{"formula": "clean Ru(0001) vs. amorphous SiO₂ with 4.1 OH/nm²", "case": "initial uptake of RuO4 after the inhibitor N,N-dimethylaniline (100 Pa; a full layer wherever it stays), precursor pressure of 10 Pa", "xc": "transition-state theory on optB88-vdW//r2SCAN+rVV10 (no better than guessing on published processes)", "remark": "r2SCAN+rVV10 missed its lab check on sticking probabilities; first steps on ideal surfaces, not a film's selectivity; one patch of a glass that a learned potential made; the limits are for a further step that takes 1 s or no time; the slab has a lower form; this approach missed its lab check on selectivity; uptake on Ru(0001) may be too high", "lower limit of log10 of the uptake rate on Ru(0001) over that on SiO2 (150 °C)": 10.1, "lower limit of log10 of the uptake rate on Ru(0001) over that on SiO2 (250 °C)": 9.0, "lower limit of log10 of the uptake rate on Ru(0001) over that on SiO2 (350 °C)": 8.2, "upper limit of log10 of the uptake rate on Ru(0001) over that on SiO2 (150 °C)": 22.2, "upper limit of log10 of the uptake rate on Ru(0001) over that on SiO2 (250 °C)": 21.1, "upper limit of log10 of the uptake rate on Ru(0001) over that on SiO2 (350 °C)": 20.3}